Computed values

| crystal | symmetry | case | functional | remark | result |
|---|---|---|---|---|---|
| InGa3O6 | R3 | -1.5% biaxial strain in the (0001) plane | DFT-LDA | - | out-of-plane strain ε⊥ for the (0001) orientation 1.330 % |
| Sn3Sb4 | P63/m | - | PBE+D3(BJ) | doubtful: it includes the strain energy of another functional's geometry | formation enthalpy 0.26 eV per atom |
| ordered SnS0.25Se0.25Te0.5 | Pm, monoclinic | +0.8% biaxial strain in the (001) plane | DFT-LDA | - | volume per atom 27.3 Å^3/atom |
| Cd8S4Se3Te | Pm | - | Stillinger-Weber (force field) | without LO-TO splitting | maximum zone-center phonon frequency (no LO-TO splitting) 364 cm⁻¹ |